reaction Sc(acac)3* → Sc(acac)2* + acac* on Al/Sc-terminated Al3Sc(111), acac: acetylacetonate / rev-vdW-DF2 (remark: DFT didn't follow the whole path) / Sc-O distance in the transition state (breaking bond) 3.33 Å / magnitude of the transition state's imaginary frequency (rigid slab) 48 cm-1 / net Bader charge on the adsorbate in the transition state -2.63 e / zero-point correction to the forward barrier -0.02 eV